DFT results

DFT-PBE gives TiIr2NbO8 [Cmmm] (at 8 GPa) a DOS near E_F (about ±0.4 eV) of 0.330 states/eV per atom.
DFT (LDA) predicts that titanium vanadium niobium selenide (TiV₂NbSe₈) [#35] has a DOS near E_F (about ±0.4 eV) of 0.716 states/eV per atom, a spin polarization near E_F of 2.84 % and a largest local magnetic moment (spin contribution) of 0.139 Bohr magnetons.
DFT-PBE gives vanadium diboride [#194] (P = 8 GPa) a DOS near E_F (about ±0.4 eV) of 0.219 states/eV per atom.
DFT-PBEsol predicts that Cu5FeSe6 [P3m1] (+1.5% biaxial strain in the (0001) plane) has a DOS near E_F (about ±0.4 eV) of 0.611 states/eV per atom, a spin polarization near E_F of -31.16 %, a largest local magnetic moment (spin contribution) of 2.333 Bohr magnetons, an energy difference ΔE with respect to the unstrained lattice of 2.389 meV/atom and a half-trace of the in-plane stress tensor (compression negative) of 1.376 GPa.
DFT-PBE predicts that cobalt tungsten phosphide (CoWP) [#62] (remark: doubtful: the average over energy may be far from the value at the Fermi level itself, and can even change the other way) has a DOS near E_F (about ±0.4 eV) of 0.636 states/eV per atom.
optB86b-vdW predicts that cupric telluride [#194] has a DOS near E_F (about ±0.4 eV) of 0.338 states/eV per atom.
optB88-vdW gives Zr₃V₂S₂Se₈ [#156] a DOS near E_F (about ±0.4 eV) of 0.437 states/eV per atom, a spin polarization near E_F of 57.66 % and a largest local magnetic moment (spin contribution) of 1.229 Bohr magnetons.
vdW-DF-cx gives iron cobalt nickel silicide (Fe₂Co₆NiSi₃) [#139] (uniaxially strained by +2% along [100], zero transverse strain) a DOS near E_F (about ±0.4 eV) of 0.920 states/eV per atom, a spin polarization near E_F of -45.17 % and a largest local magnetic moment (spin contribution) of 2.778 Bohr magnetons.
DFT (LDA) predicts that Si₈CGe₇ [#38] (uniaxial strain ∥ [100]: +1%) has a DOS near E_F (about ±0.4 eV) of 0.071 states/eV per atom.
WC gives tantalum tungsten vanadium carbide (Ta₂W₃VC₆) [#8] a DOS near E_F (about ±0.4 eV) of 0.531 states/eV per atom.
DFT (LDA) gives Zr₄Nb₂CN₅ [#164] a DOS near E_F (about ±0.4 eV) of 0.283 states/eV per atom.
DFT-PBE predicts that MnZnTiO4 [Imma] (+0.75% uniaxial strain along [001]) has a DOS near E_F (about ±0.4 eV) of 0.313 states/eV per atom, a spin polarization near E_F of 47.30 %, a largest local magnetic moment (spin contribution) of 3.833 Bohr magnetons, an energy difference ΔE with respect to the unstrained lattice of 0.188 meV/atom and a tension-positive uniaxial stress of 0.878 GPa.
DFT-r2SCAN gives As₃Ga₃N₄Sb₂ [#156] (P = 1 GPa) a DOS near E_F (about ±0.4 eV) of 0.315 states/eV per atom.
rSCAN gives titanium vanadium oxide (TiV₃O₈) [#8] (under biaxial strain of -1.2% in the (001) plane) a DOS near E_F (about ±0.4 eV) of 0.250 states/eV per atom, a spin polarization near E_F of 99.65 % and a largest local magnetic moment (spin contribution) of 1.231 Bohr magnetons.
DFT-PBE predicts that nickel diarsenide [#205] (at the lattice parameters of PtAs₂) has a DOS near E_F (about ±0.4 eV) of 0.414 states/eV per atom.
WC predicts that CsGa7 [R-3m] (+2% uniaxial strain along [0001], other dimensions held) has a DOS near E_F (about ±0.4 eV) of 0.209 states/eV per atom.
DFT-r2SCAN gives tungsten molybdenum nitride (WMo₂N₃) [#12] (shear strain of +5.4% between the [100] and [010] directions) a DOS near E_F (about ±0.4 eV) of 0.451 states/eV per atom, an energy difference ΔE with respect to the unstrained lattice of 23.81 meV/atom and a shear component of the stress tensor of 14.11 GPa.
DFT-PBEsol gives lanthanum ruthenium phosphide (LaRu₄P₁₂) [#204] a DOS near E_F (about ±0.4 eV) of 0.206 states/eV per atom.
DFT-PBE gives ordered CoS₀.₅Se₀.₅ [#115] a DOS near E_F (about ±0.4 eV) of 1.004 states/eV per atom.
RPBE predicts that magnesium cobalt arsenide (Mg₅Co₉As₇) [#174] (at the lattice parameters of Mg₅Co₉P₇) has a DOS near E_F (about ±0.4 eV) of 0.627 states/eV per atom.
DFT-PBEsol predicts that Ga₅BN₄Sb₂ [#156] has a DOS near E_F (about ±0.4 eV) of 0.128 states/eV per atom.
PBE+D3(BJ) predicts that PtSSe [#164] (ordered, space group P3̄m1, 12% unlike pairs) (remark: doubtful) has a DOS near E_F (about ±0.4 eV) of 0.208 states/eV per atom.
DFT-PBEsol gives intermetallic WPt₆Al₆ [#8] (under biaxial strain of -3% in the (001) plane) a DOS near E_F (about ±0.4 eV) of 0.438 states/eV per atom.
PBE+D3(BJ) predicts that vanadium platinum sulfide (VPt₃S₈) [#10] (at the lattice parameters of VPt₃Se₈) has a DOS near E_F (about ±0.4 eV) of 0.379 states/eV per atom, a spin polarization near E_F of 60.22 % and a largest local magnetic moment (spin contribution) of 1.384 Bohr magnetons.